Computed values

tungsten atom replacing aluminum at the Σ3 [1-10](111) symmetric tilt grain boundary in IrAl of CsCl type, most stable site, one solute atom per 0.62 nm²
functional: r2SCAN meta-GGA
d_min(W-Ir) at the W solute: 2.72 angstrom
d_min(W-Al) at the W solute: 3.15 angstrom
Bader charge of the W solute: 1.17 e
Voronoi polyhedral volume of the W solute atom: 17.1 Å³